DFT results

Compound  Space group  Case  Method  Result
As7 Ga13 P7 Sb1  R3, #146  -  HSE06  total magnetic moment per atom 0.00 μB per atom
Ga3 O6 Rh1  P2_1/c, #14  -  HSE06  computed smallest direct gap 3.37 eV
Rb2AlBO4  F-43m  (110) surface  r²SCAN  ionization energy 3.31 eV
Hf2 Lu1 Re6 (01-18) surface  R-3m, #166  -  r²SCAN  surface energy γ 2.98 J/m²
cesium monosilicide  P-43n, #218  -  HSE06  computed smallest direct gap 2.20 eV; computed band gap with SOC 2.20 eV
Cl8 Hf8 Mg1 N8 (0001) surface  R-3, #148  -  r²SCAN  surface energy γ 0.25 J/m²
As5 Fe4 Na5 O24 Se1  I-4c2, #120  -  r²SCAN+rVV10  computed band-gap energy 1.83 eV
Cs2 Hf7 O15  C2/m, #12  -  r²SCAN  V/N 17.9 Å^3/atom
CsGaS2-mC16  -  -  r²SCAN  computed band-gap energy 3.74 eV
Bi1 K1 S1 Te1  P2_1/c, #14  -  r²SCAN+rVV10  total magnetic moment per atom 0.00 μB per atom
KRh3O6  P63/m  (0001) surface  RPBE  ΔE_O (RPBE) 3.27 eV
Ba2Sb2O7  Imma  (100) surface  r²SCAN  surface energy γ 1.55 J/m²
double perovskite Ba2ScNbO6  Fm-3m  (100) surface  r²SCAN  surface energy γ 1.18 J/m²
Cu6 Si1 (21-37) surface  R-3m, #166  -  r²SCAN  work function φ 4.67 eV
SrCu2O2  I41/amd  -  r²SCAN  total magnetic moment per atom 0.00 μB per atom
LuCuSe2  P3m1  -  a fit to the RPA's screening (on r²SCAN's bands)  range-separation parameter 1.28 Å⁻¹